Simulation summary

1. RhGeO4 (space group I41md): r²SCAN calculated bandgap energy 0.0 eV
2. TlAlSi3O8 (space group P-1): r²SCAN principal component of the electric field gradient at the thallium site -6.64 ×10²¹ V/m², EFG asymmetry parameter η at the Tl site 0.87, principal component of the electric field gradient at the aluminum site -0.74 ×10²¹ V/m², EFG asymmetry parameter η at the Al site 0.66, size of the Al NMR quadrupolar coupling CQ 2.62 MHz, position of the highest-frequency peak in the aluminum NQR spectrum 0.733 MHz
3. Hf2NbMn (space group P4/mmm): r²SCAN net spin moment 0.0 Bohr magnetons per atom
4. BaCrCuAs2 (space group I-4m2): r²SCAN magnetic moment on the chromium atom 3.07 μ_B, magnetic moment on the copper atom -0.07 μ_B, magnetic moment on the arsenic atom -0.15 μ_B